## YCo2Ge2 [I4/mmm], (1 0 4) surface, treated as non-magnetic
DFT (r2SCAN) results
γ_surf: 1.56 J/m²

## Cu3AlSe4 [I-42m], (2 1 1) surface
r²SCAN+rVV10 results
γ_surf: 0.68 J/m²

## Sc3GaO [Pm-3m], (1 1 1) surface
DFT (r2SCAN) results
γ_surf: 1.39 J/m²

## LiTaO2 [P6_3/mmc], (0001) surface
r²SCAN+rVV10 results
γ_surf: 1.35 J/m²

## LaAu3 [P6_3/mmc], (10-10) surface
DFT (r2SCAN) results
γ_surf: 0.64 J/m²

## CuMg2GaS4 [I-42m], (101) surface
r²SCAN+rVV10 results
γ_surf: 0.80 J/m²

## MgGaAlS4 [I-4], (1 1 0) surface
DFT (r2SCAN) results
γ_surf: 0.73 J/m²

## tristrontium tungstate [R-3], (11-20) surface
DFT (r2SCAN) results
remark: may be polar
γ_surf: 1.48 J/m²

## antiperovskite La3InO [Pm-3m], (111) surface
DFT (r2SCAN) results
γ_surf: 1.00 J/m²

## Ti3SiC [Cmcm], (0 0 1) surface
DFT (r2SCAN) results
γ_surf: 2.46 J/m²

## La4Rh3Au [Pmm2], (1 1 2) surface
DFT (r2SCAN) results
γ_surf: 0.94 J/m²

## D03 Ta3W [Fm-3m], (3 3 1) surface
DFT (r2SCAN) results
γ_surf: 3.02 J/m²